Computed values

Formula	Symmetry	System	Theory	Remark	Result
ordered AgGe0.5Si0.5Te2	Fmm2	-	HSE12s	-	computed smallest direct gap 0.620 eV
C14H12Cl6Si2	P-1	+0.5% biaxial strain in the (001) plane	rVV10	-	computed band gap 3.93 eV
PtPd2Al	Fmmm	-1% uniaxial strain along [100]	MACE-MPA-0 (machine-learned potential)	-	volume 15.1 Å³/atom
ordered InGaSe1.5Te1.5	P2/m	-	MS-B86bl	doubtful: it includes the strain energy of another functional's geometry	energy of formation -0.26 eV/atom
MnNi4Ge6	I-42m	-	SevenNet-l3i5 (machine-learned potential)	without LO-TO splitting	top optical phonon 296 cm-1
C8H6N2O2Te4	P-1	-	rVV10	-	bulk modulus 14 GPa
ordered In0.75Ga0.25P0.5As0.5	Cmm2	-	QSGW	-	computed band gap 1.22 eV
MgHg5Te6	R32	-	r²SCAN	-	energy of formation -0.21 eV/atom
Fe6ZnSi	P-6m2	-	WC	-	net moment 1.57 μB/atom
SrIr2In9	P6/mmm	-	PBEsol	-	volume 24.0 Å³/atom
V2Mn	I4/mmm	-	MACE-MPA-0 (machine-learned potential)	without LO-TO splitting	top optical phonon 322 cm-1
Pd2AlSn	P2_1/c	-2.4% uniaxial strain along [001], other dimensions held	r²SCAN+D3(BJ)-ATM	doubtful	density of states within about 0.4 eV of the Fermi level 0.246 states/eV per atom; energy relative to the unstrained cell 6.371 meV/atom
Pb5ZnSTe5	P3m1	-	PBEsol	-	energy of formation -0.19 eV/atom
SnPt2MoSe8	P2/m	-	r²SCAN+rVV10	-	energy of formation -0.38 eV/atom
ScAgHfS4	Imma	-3% uniaxial strain along [010]	DD-PBE0	-	computed smallest direct gap 1.418 eV
CrFCl2	Immm	+1% biaxial strain in the (001) plane	rev-vdW-DF2	doubtful	mean electron mass 1.07 m_e
AlAuB4	P6/mmm	on the lattice of MgAuB4	MS2	-	computed band gap 0.00 eV
Ni7Sn	Fm-3m	at 3 GPa	r²SCAN	-	net moment 0.45 μB/atom
manganese(II) selenide (MnSe)	P-3m1	+2% biaxial strain in the (0001) plane	r²SCAN+rVV10	-	net moment 0.00 μB/atom
PdAuAg2Sn6	P2	-	PBEsol	-	volume 22.7 Å³/atom
HfNb2Si2C5	R3m	-4.5% biaxial strain in the (0001) plane	PBEsol	-	density of states within about 0.2 eV of the Fermi level 0.444 states/eV per atom; energy relative to the unstrained cell 65.07 meV/atom; mean in-plane stress, positive in tension -19.08 GPa
PdV2Te6	C2/m	-	rev-vdW-DF2	-	energy of formation -0.32 eV/atom
Mg2IrCuO6	R3	-	SCAN	-	density of states within about 0.2 eV of the Fermi level 0.638 states/eV per atom
Cs3O4F	I4/mmm	at 8 GPa	SCAN+rVV10	-	density of states within about 0.2 eV of the Fermi level 1.007 states/eV per atom
KTlHg2Sb2	P-3m1	-	vdW-DF2	-	bulk modulus 18 GPa
CuAsN2	I-42d	on the lattice of CuPN2	M06-HF	-	computed smallest direct gap 9.681 eV
GeSc2S4	Cmme	-	LDA	doubtful: it includes the strain energy of another functional's geometry	energy relative to the I-4m2 order 5.916 meV/atom
W2ZrS5Te	P3m1	-	r²SCAN+D3(BJ)+SOC	-	density of states within about 0.2 eV of the Fermi level 0.226 states/eV per atom
Li3Sn	Fm-3m	-	OFR2	-	computed band gap 0.00 eV
α-NiS	P63/mmc	-	r²SCAN	-	density of states within about 0.2 eV of the Fermi level 0.642 states/eV per atom
Mg2NbO3	P-3m1	-	r²SCAN	-	energy of formation -2.65 eV/atom
ordered Ga0.625Al0.375Te0.375Se0.625	P3m1	at 2 GPa	HSE06+D3	-	change in volume -7.335 %